Simulation summary

HSE06 hybrid DFT run on monoclinic caesium dihydrogen phosphate [P2_1, No. 4] finished: calculated direct band gap = 7.16 eV, calculated band-gap energy (incl. SOC) = 7.07 eV
r2SCAN meta-GGA run on monoclinic ZrMo5 [C2/m, No. 12] finished: imaginary dielectric function ε2 (interband only) at 0.5 eV = 71, imaginary dielectric function ε2 (interband only) at 0.75 eV = 49, imaginary dielectric function ε2 (interband only) at 1 eV = 41, imaginary dielectric function ε2 (interband only) at 1.25 eV = 39, imaginary dielectric function ε2 (interband only) at 1.5 eV = 34, imaginary dielectric function ε2 (interband only) at 2 eV = 30
r2SCAN+rVV10 run on rhombohedral NaScIn2Br6 [R3, No. 146] finished: calculated direct band gap = 2.83 eV
HSE06 hybrid DFT run on Zn(VO)2(PO4)2 [Fdd2] finished: calculated direct band gap = 3.15 eV
r2SCAN+rVV10 run on rhombohedral Cs3Np3SnSe8 [R-3m, No. 166] finished: spin polarization of the current = 12 %
r2SCAN meta-GGA run on orthorhombic Sc5Ru6Si [Immm, No. 71] finished: shear modulus μ = 68.2 GPa, Young's modulus = 180 GPa, Poisson's ratio (μ) = 0.32, ρ = 7.66 g/cm^3, bulk modulus B = 167 GPa, universal elastic anisotropy (AU) = 0.38
r2SCAN meta-GGA run on orthorhombic LaUS3 [Pnma, No. 62] finished: number of electrons in occupied 5d states per La atom = 1.8, number of electrons in occupied 4f states per La atom = 0.2, occupied La 4f band centre relative to EF = -3.18 eV, number of electrons in occupied 6d states per U atom = 2.1, number of electrons in occupied 5f states per U atom = 3.1, occupied U 5f band centre relative to EF = -0.81 eV
r2SCAN meta-GGA run on monoclinic silver(I) disulfate [C2/m, No. 12] finished: average Ag Bader charge = 0.81 e, average S Bader charge = 4.02 e, average O Bader charge = -1.38 e
r2SCAN meta-GGA run on ScZrAg6 [C2/m] finished: intraband plasma frequency = 3.85 eV, vF,rms = 4.73 ×10⁵ m/s, ρ·λ = 16.8 ×10⁻¹⁶ Ω m², lowest free-carrier plasma energy = 2.86 eV, maximum plasma frequency = 4.69 eV, ρ × λ (best axis) = 11.7 ×10⁻¹⁶ Ω m²
r2SCAN meta-GGA run on tetragonal RhPdPt2 [P4/mmm, No. 123] finished: abs. cross section per particle volume (small sphere in water, 400–700 nm) = 10 μm²/μm³, abs. cross section per particle volume (small sphere in water, 700–1350 nm) = 2.0 μm²/μm³
r2SCAN meta-GGA run on hexagonal YMn3B2 [P6/mmm, No. 191] finished: unscreened free-electron (Drude) plasma energy = 3.69 eV, minimum unscreened plasma energy over polarizations = 2.65 eV, lowest bulk plasmon energy = 13.75 eV, total solar absorptance of an opaque surface = 47 %, luminous transmittance of a 10 nm thick film = 26 %, energy width ΔE of the hyperbolic window = 0.00 eV
r2SCAN meta-GGA run on orthorhombic NiGeS [Pca2_1, No. 29] finished: shear modulus μ = 85.8 GPa, Young's modulus = 210 GPa, Poisson's ratio (μ) = 0.22, ρ = 6.11 g/cm^3, bulk modulus B = 125 GPa, universal elastic anisotropy (AU) = 0.28
r2SCAN meta-GGA run on monoclinic Sr5Ru2N6 [C2/c, No. 15] finished: Ru–N nearest-neighbor distance = 1.83 Å, Sr–N nearest-neighbor distance = 2.52 Å
r2SCAN meta-GGA run on triclinic ZnAuF5 [P-1, No. 2] finished: number of electrons in occupied 3d states per Zn atom = 9.9, DOS-weighted average of E − E_VBM over occupied Zn 3d states = -3.30 eV, number of electrons in occupied 5d states per Au atom = 8.6, DOS-weighted average of E − E_VBM over occupied Au 5d states = -3.09 eV, number of electrons in occupied 2p states per F atom = 5.6, DOS-weighted average of E − E_VBM over occupied F 2p states = -3.17 eV
r2SCAN meta-GGA run on orthorhombic Cr2MnRuN [Amm2, No. 38] finished: ρλ along the worst axis = 24.3 ×10⁻¹⁶ Ω m²
r2SCAN+rVV10 run on tetragonal UCdBi2 [P4/mmm, No. 123] finished: imaginary dielectric function ε2 (interband only) at 3 eV = 15, imaginary dielectric function ε2 (interband only) at 5 eV = 8.3
r2SCAN meta-GGA run on monoclinic Na2Sn(CO3)(SO4) [P2_1/m, No. 11] finished: number of electrons in occupied 3p states per S atom = 1.2, DOS-weighted average of E − E_VBM over occupied S 3p states = -7.30 eV, number of electrons in occupied 2p states per O atom = 4.9, DOS-weighted average of E − E_VBM over occupied O 2p states = -3.94 eV
r2SCAN+rVV10 run on CsCe2Se6 [Immm] finished: EFG Vzz (Cs) = -5.07 ×10²¹ V/m², quadrupole asymmetry parameter for cesium = 0.31, Cs NQCC (absolute value) = 0.420 MHz, highest nuclear quadrupole resonance frequency of cesium = 0.089 MHz
r2SCAN meta-GGA run on orthorhombic ScMn2CP [Cmcm, No. 63] finished: N_3d(EF) of Sc in states/(eV·Sc atom) = 0.17, N_3d(EF) of Mn in states/(eV·Mn atom) = 0.44, N_2p(EF) of C in states/(eV·C atom) = 0.034, N_3p(EF) of P in states/(eV·P atom) = 0.034
r2SCAN + SOC run on monoclinic Ca5GeSe6 [C2/m, No. 12] finished: r2SCAN band gap with spin-orbit coupling = 2.50 eV
r2SCAN+rVV10 run on Zn(NH3)2Se4 [P21] finished: elastic stiffness C46 = 1.9 GPa
r2SCAN meta-GGA run on monoclinic Ca2ZnGe [P2_1/m, No. 11] finished: number of electrons in occupied 3d states per Zn atom = 10, occupied Zn 3d band centre relative to EF = -7.35 eV, number of electrons in occupied 4s states per Ge atom = 1.7, occupied Ge 4s band centre relative to EF = -8.08 eV, number of electrons in occupied 4p states per Ge atom = 4.4, occupied Ge 4p band centre relative to EF = -1.75 eV
r2SCAN meta-GGA run on hexagonal HfTiAsP [P-6m2, No. 187] finished: average imaginary part of the interband relative permittivity (800–2500 nm) = 35
r2SCAN meta-GGA run on AgNiTiS3 [P21/m] finished: number of electrons in occupied 4d states per Ag atom = 9.8, occupied Ag 4d band centre relative to EF = -4.04 eV, number of electrons in occupied 3d states per Ni atom = 8.7, occupied Ni 3d band centre relative to EF = -2.14 eV, number of electrons in occupied 3d states per Ti atom = 2.7, occupied Ti 3d band centre relative to EF = -3.01 eV